DFT results

DFT (r2SCAN) run on InP in F-43m, relaxed [100] tensile loading at a fixed hydrostatic pressure of 8 GPa, with the pressurized crystal as the stress and strain reference (remark: past the first instability in r2SCAN) finished: distance between the In-P neighbours that the load stretches most (at 20% tensile strain) = 2.554 Å, distance between the In-P neighbours that the load stretches most (at 22.5% tensile strain) = 2.569 Å, distance between the In-P neighbours that the load stretches most (at 25% tensile strain) = 2.585 Å, distance between the In-P neighbours that the load stretches most (at 27.5% tensile strain) = 2.601 Å, distance between the In-P neighbours that the load stretches most (at 30% tensile strain) = 2.615 Å, distance between the In-P neighbours that the load stretches most (at 32.5% tensile strain) = 2.627 Å